When the gas-phase addition MoO2Cl2 + HI → MoO(OH)Cl2I is calculated with ωB97X-D3(BJ), the q_Hirshfeld(Mo) in the product is 0.82 e. We ran ωB97X-D3(BJ) on the gas-phase insertion MoF6 + SiCl2 → Mo(SiCl2F)F5 (remark: a species has a lower, rearranged form) and found that its q_Hirshfeld(Mo) in the product is 0.95 e and its q_Hirshfeld(Si) in the product is 0.32 e. When the gas-phase reaction Mo(cyclo[CH2CHCHCHCHCHCH])(CO)2 + SiH3OH → MoH(cyclo[CH2CHCHCHCHCHCH])(OSiH3)(CO)2 (second reactant: a molecular model of a lone silanol, in its smallest model; surface modeled: silica) is calculated with ωB97X-D3(BJ), the q_Hirshfeld(Mo) in the product is 0.43 e. We ran ωB97X-D3(BJ) on the gas-phase reaction MoOF4 + SiH3OH → Mo(OSiH3)(OH)F4 (second reactant: a molecular model of a lone silanol, in its smallest model; surface modeled: silica) and found that its q_Hirshfeld(Mo) in the product is 1.10 e.